[DD-r2SCANH] RbGaBr6 (P1, #1), S on the Br site (site 3 of 6), 1 in 18: calculated electronic gap between occupied and empty levels = 4.100 eV, M_tot per cell = 1 μ_B, largest atomic spin magnetic moment = 0.512 μ_B